Calculations on heavily doped InAs (F-43m) with 3.12% substitution of As by Sn ([Sn] = 5.6×10²⁰ cm⁻³) (periodically repeated neutral impurity, at the pure host's r2SCAN+rVV10 lattice constants, SOC not included) with HSE06 on r2SCAN geometries (remark: not checked against measurements) yield an E_VBM − EF (pristine host, rigid bands, equal hole concentration) of 0.190 eV and a N(EF) of the undoped host with rigid bands at the same hole concentration of 4.5e+21 per eV per cm³.

With r2SCAN meta-GGA, we obtain for heavily Si-doped GaAlAs2 (P-4m2) with 1.56% substitution on the As sublattice (3.4×10²⁰ cm⁻³) (ordered alloy, periodically repeated neutral dopants, lattice constants fixed at the undoped r2SCAN values, no SOC) (remark: not checked against measurements) a Fermi level position below the valence band maximum of the undoped host at the same hole concentration with a jellium background of 0.121 eV.

Calculations on Ge (Fd-3m) with Cd on 0.781% of the Ge sites (3.4×10²⁰ cm⁻³) (periodic array of neutral dopants, at the undoped r2SCAN lattice, no spin-orbit coupling, conduction band edge taken at L) with TASK on r2SCAN geometries (remark: not checked against measurements) yield a Fermi level position below the valence band maximum of the undoped host at the same hole concentration with a jellium background of 0.360 eV.

Calculations on heavily doped InAs (F-43m) with 3.12% substitution of In by Hg ([Hg] = 5.6×10²⁰ cm⁻³) (periodically repeated neutral impurity, at the pure host's r2SCAN+rVV10 lattice constants, SOC not included) with HSE06 on r2SCAN geometries (remark: not checked against measurements) yield a Fermi level position below the valence band maximum of the undoped host at the same hole concentration with a jellium background of 0.193 eV.

Calculations on 2H-MoS2 (P63/mmc) with a substitutional As_S density of 5.8×10²⁰ cm⁻³ (1.56% of the S sublattice) (periodically doped bulk layered solid, neutral dopants, cell held at the pristine r2SCAN+rVV10 size and shape, no spin-orbit interaction) with TASK on r2SCAN+rVV10 geometries (remark: not checked against measurements) yield an E_VBM − EF (pristine host, rigid bands, equal hole concentration) of 0.335 eV and a N(EF) of the undoped host with rigid bands at the same hole concentration of 2.8e+21 per eV per cm³.

Calculations on Be-substituted SiGe (F-43m, Si-site dopant fraction 6.25%, dopant concentration 1.5×10²¹ cm⁻³) (ordered alloy, periodically repeated neutral dopants, lattice constants fixed at the undoped r2SCAN values, no SOC) with r2SCAN meta-GGA (remark: not checked against measurements) yield a Fermi level position below the valence band maximum of the undoped host at the same hole concentration with a jellium background of 0.668 eV.

Calculations on B-doped diamond (Fd-3m) with [B] = 1.4×10²¹ cm⁻³ (0.781 at.% on C sites) (periodic charge-neutral doping, pristine r2SCAN lattice constants, SOC not included) with HSE06 on r2SCAN geometries (remark: not checked against measurements) yield an E_VBM − EF (pristine host, rigid bands, equal hole concentration) of 0.341 eV and a N(EF) of the undoped host with rigid bands at the same hole concentration of 6.2e+21 per eV per cm³.

Calculations on heavily doped InSb (F-43m) with 6.25% substitution of Sb by C ([C] = 9.0×10²⁰ cm⁻³) (periodically repeated neutral impurity, at the pure host's r2SCAN+rVV10 lattice constants, SOC not included) with HSE06 on r2SCAN geometries (remark: not checked against measurements) yield an E_VBM − EF (pristine host, rigid bands, equal hole concentration) of 0.313 eV and a N(EF) of the undoped host with rigid bands at the same hole concentration of 4.7e+21 per eV per cm³.